Simulation summary

[r2SCAN+D3(BJ)] magnesium cadmium zinc selenide MgCdZn3Se5 (R3m, No. 160): average high-frequency dielectric constant = 5.936, isotropically averaged refractive index n(λ → ∞) = 2.436
[r2SCAN+rVV10] intermetallic ReNi8 (I4/mmm, No. 139): mean density of states in a window of roughly ±0.2 eV centred on E_F = 1.182 states/eV per atom